## Cu3AsS4 [P-43m], (110) surface
r2SCAN+rVV10 results
work function: 5.31 eV

## (1 1 1)-oriented AuCaH surface [Cmcm]
r2SCAN results
work function: 3.45 eV

## Li3Ni2Zn8 [I-43m], (110) surface, no spin
r2SCAN results
work function: 3.88 eV

## PaPt3 [P63/mmc], (10-12) surface
r2SCAN results
work function: 4.60 eV

## Ta3SiC2 [P63/mmc], (10-10) surface
r2SCAN results
work function: 3.88 eV

## (1 1 0)-oriented Au4Ca2K surface [I4/mmm]
r2SCAN results
work function: 2.58 eV

## (3 1 1)-oriented NiTi2W surface [Fm-3m], spin polarization neglected
r2SCAN results
work function: 3.56 eV

## (0 0 1)-oriented ordered TaCoGe0.5Si0.5 surface [P21/m], spin polarization neglected
r2SCAN results
work function: 4.51 eV